Calculated properties

crystal; system; method; remark; energy relative to the bulk rutile (P42/mnm) phase and free NH3 and H2O at 0 K [meV per cation]
a free-standing (001) film of 10 cation layers cut from rutile (P42/mnm) TiO2; 2×2 cell, with 4 × (O replaced by NH) on each face per 84 Å² cell; PBEsol on r2SCAN+rVV10 geometries; "not checked against measurements; these methods wrongly put other TiO2 phases below rutile"; 531.5